formula & space group & system & theory & remark & result & measured \\
\hline
ordered Hf$_{0.5}$Ti$_{0.5}$Si$_2$ & No. 12 & (001) facet, slab thickness = 19.2 Å & DFT (r2SCAN) & - & vacuum work function 4.8 eV & - \\
Cd2Zn8Te5SSe4 & Pm & - & Stillinger-Weber (force field) & - & volume 26 Å³/atom & - \\
Hf3Ta2C5 & Immm & - & DFT (PBE) & - & DOS within ~0.4 eV of E$_F$ 0.240 states/eV per atom & - \\
vacancy-ordered double perovskite rubidium hexachlorotitanate & No. 225 & - & SCAN & doubtful: it includes the strain energy of another functional's geometry & enthalpy of formation -2.1 eV/atom & formation enthalpy -1767 kJ/mol \\
ordered Ga$_{0.25}$Al$_{0.75}$Sb$_{0.25}$As$_{0.75}$ & No. 38 & - & PET-OMat-S (machine-learned potential) & - & shear modulus (VRH average) 35.26 GPa; E$_{Hill}$ 88.05 GPa; frequency of the highest optical mode at Γ in the computed cell 357.1 cm⁻¹; ΔE$_{mix}$ vs. Amm2 GaAl$_3$As$_4$ and Amm2 GaAl$_3$Sb$_4$ 35.55 meV atom⁻¹; Poisson's ratio (Hill) 0.248; empirically predicted hardness H$_V$ 5.325 GPa & - \\
Ga3 N8 Nb3 & No. 6 & - & DFT (PBE) & - & cell length a 8.175 Å; cell length b 3.344 Å; lattice parameter c 8.232 Å; density ρ 4.979 g/cm3; mean nearest-neighbour (NN) spacing 1.936 Å; ∠(a, c) of the conventional cell 117.2 degrees & - \\
B3 Re7 & No. 186 & W-on-Re substitution ($\mathrm{W_{Re}}$) (site 3 of 3), with 3.57% tungsten & DFT (PBEsol) & - & DOS within ~0.4 eV of E$_F$ 0.505 states/eV per atom & - \\
Hf1 S8 Sn3 & No. 8 & neutral S vacancy ($\mathrm{V_{S}}$) (site 1 of 8), 24-atom host supercell & optB86b-vdW & doubtful & total spin moment m$_s$ of the cell 0.225 μ_B; maximum site-projected spin moment 0.043 μ_B & - \\
As2 P1 Sb1 & No. 6 & - & DFT (PBEsol) & - & volume 23 Å³/atom & - \\
cadmium tin arsenide (CdSnAs$_2$) & No. 166 & neutral native Cd interstitial ($\mathrm{Cd_{i}}$), 28 atoms per supercell, pure elements as reference & DFT (r2SCAN) & - & defect formation energy 0.8 eV & - \\
Cu2 Ni1 & No. 71 & - & DFT (PBEsol) & doubtful & DOS within ~0.4 eV of E$_F$ 0.793 states/eV per atom & - \\
antifluorite Li2Se & Fm-3m & (111) surface, 17.4 Å film & DFT (PBE) & - & IP 4.6 eV & - \\